Calculated properties

* ordered Ge₀.₅Si₀.₅O₂ (Cmmm), bromine substitutional on oxygen (Br(O)) (next to 1 Ge and 2 Si), 1 in every 16 substituted: r2SCAN lattice constant a 5.994 angstrom, b lattice parameter 7.090 angstrom, lattice constant c 2.830 angstrom, average distance from the dopant site to its 3 nearest neighbors 2.447 angstrom, lattice volume change on a per-atom basis 17.52 %
* PtU (R3̄m), (112̄0) surface plane, 4.3 Å thick: MACE-MPA-0 (machine-learned potential) γ_surf 1.57 J/m2